First-principles data

Crystal, Symmetry, Functional, Average nearest-neighbor distance for cadmium atoms [Å]
Cs2CdSbH, P21/m, DFT (PBEsol), 1.851